Task: estimate the HISS+SOC result for Al2S2Se (Cc).
Answer: lowest optical phonon at the zone centre (negative if imaginary) 76.41 cm⁻¹

Task: estimate the PET-OMat-S (machine-learned potential) result for MgPb4SeTe4 (Imm2) (at the lattice parameters of MgHg4SeTe4).
Answer: lowest optical phonon at the zone centre (negative if imaginary) -53.42 cm⁻¹

Q: What does DFT-PBEsol give for YZrBi (I4/mmm) (at the lattice parameters of ScZrBi)?
A: The lowest optical phonon at the zone centre (negative if imaginary) is 66.49 cm⁻¹.

Q: What does DFT (r2SCAN) give for Be6S5O (P31m)?
A: The lowest optical phonon at the zone centre (negative if imaginary) is 182.6 cm⁻¹, the mean electronic relative permittivity is 4.875, the long-wavelength refractive index (mean over directions) is 2.208 and the birefringence (extraordinary less ordinary index) is 0.019.

Task: estimate the DFT-PBEsol result for ScNbO4 (F-43m) (on the lattice of AlNbO4).
Answer: lowest optical phonon at the zone centre (negative if imaginary) -251.9 cm⁻¹, mean electronic relative permittivity 2.600, long-wavelength refractive index (mean over directions) 1.613 and birefringence (extraordinary less ordinary index) 0.000

Task: estimate the PET-OMat-S (machine-learned potential) result for CoMn7 (Fm-3m) (at the lattice parameters of CoNi7).
Answer: lowest optical phonon at the zone centre (negative if imaginary) 107.3 cm⁻¹

Q: What does PET-OMat-S (machine-learned potential) give for Pd2PtAu (P4/mmm)?
A: The lowest optical phonon at the zone centre (negative if imaginary) is 67.17 cm⁻¹.

Task: estimate the PET-OMat-S (machine-learned potential) result for ordered PbS0.8Te0.2 (R-3m) (+2% (11-20) biaxial strain).
Answer: lowest optical phonon at the zone centre (negative if imaginary) -51.94 cm⁻¹

Q: What does PET-OMAD-S (machine-learned potential) give for NbTi2Ru3 (P4/mmm)?
A: The lowest optical phonon at the zone centre (negative if imaginary) is 103.7 cm⁻¹.

Task: estimate the DFT (r2SCAN) result for TaCu2In (Fm-3m) (+3% (110) biaxial strain).
Answer: lowest optical phonon at the zone centre (negative if imaginary) 106.8 cm⁻¹

Q: What does PET-MAD-S 1.6 (machine-learned potential) give for MoNi (Pmma)?
A: The lowest optical phonon at the zone centre (negative if imaginary) is 87.11 cm⁻¹.

Q: What does MACE-MPA-0 (machine-learned potential) give for Hg4SSe2Te (Pmm2)?
A: The lowest optical phonon at the zone centre (negative if imaginary) is 19.27 cm⁻¹.

Task: estimate the SevenNet-0 (machine-learned potential) result for Ru4NiRh3P4 (P-43m).
Answer: lowest optical phonon at the zone centre (negative if imaginary) 83.03 cm⁻¹

Task: estimate the DFT-PBEsol result for B19 MoPt (under uniaxial strain of -1% in the [001] direction).
Answer: lowest optical phonon at the zone centre (negative if imaginary) 99.17 cm⁻¹

Q: What does MACE-MPA-0 (machine-learned potential) give for BaEuIr2Ge6 (Amm2)?
A: The lowest optical phonon at the zone centre (negative if imaginary) is 49.33 cm⁻¹.

Q: What does DFT-PBEsol give for ordered AlAs0.6Sb0.4 (I-4m2)?
A: The lowest optical phonon at the zone centre (negative if imaginary) is 52.24 cm⁻¹.